Computed values

[r²SCAN+D3(BJ)+SOC] ZrPd14Bi in P4/mmm, tetragonal, neutral missing Pd atom (VPd) (site 4 of 5), 32-atom cell, from the pure elements (remark: doubtful: it includes the strain energy of another functional's geometry): formation energy = 1.10 eV
[rVV10] ZrTiSe3Te in P3m1, neutral Te vacancy, 54-atom cell, from the pure elements: formation energy = 1.69 eV